Computed values

DFT-PBE predicts that Ba2SrZrSn2O9 (P3m1) has an excess enthalpy over a mechanical mixture of P-3m1 Ba2SrZr3O9 and P-3m1 Ba2SrSn3O9 of -20.79 meV/atom.